DFT results

When SnScCsI6 [P312, no. 149] is calculated with r2SCAN+rVV10, the mean atoms-in-molecules (AIM) charge on Cs is 0.84 e, the mean atoms-in-molecules (AIM) charge on Sc is 1.81 e, the mean atoms-in-molecules (AIM) charge on Sn is 1.01 e and the mean atoms-in-molecules (AIM) charge on I is -0.61 e.